Calculated properties

Crystal; Space group; Method; Calculated density [g/cc]; ⟨dNN⟩ [Å]; a-axis lattice constant [Å]; Lattice parameter c [Å]; Average Ti-site bond length (9 nearest neighbors) [Å]
Ti2AlSb3; P-4m2; DFT-r2SCAN; 6.632; 2.827; 3.826; 8.348; 2.902